{"formula": "CoAgCu3", "sg": "R3m, no. 160", "case": "under biaxial strain of -2% in the (0001) plane", "xc": "EAM (force field)", "mean atomic volume [Å³ per atom]": 12.7}
{"formula": "Li2HgGeS2Se2", "sg": "Fmm2, no. 42", "case": "under biaxial strain of +2% in the (001) plane", "xc": "HSE06 hybrid DFT", "mean atomic volume [Å³ per atom]": 23.3}
{"formula": "Rh7Sn3", "sg": "C2/m, no. 12", "case": "[010] axis strained uniaxially by -1.5%", "xc": "MACE-MPA-0 (machine-learned potential)", "mean atomic volume [Å³ per atom]": 15.8}
{"formula": "RbLiIrCl6", "sg": "P-31m, no. 162", "xc": "PET-OMat-S (machine-learned potential)", "mean atomic volume [Å³ per atom]": 28.1}